{"formula": "Ge2BiSbTe5", "sg": "Cm", "xc": "PBE", "remark": "doubtful: the cell and its end members may not have kept one structure", "energy of mixing from Ge2Sb2Te5 and Ge2Bi2Te5 in the Cm structure [meV/atom]": 0.632}